Calculated properties

Calculations on Ba2SiTe4 in P21/m with r²SCAN yield a high-frequency dielectric constant ε_∞ (r2SCAN) of 6.25.
With r²SCAN, we obtain for PtSn11O24 in Pmmm a magnetic moment of 0.00 μ_B/atom.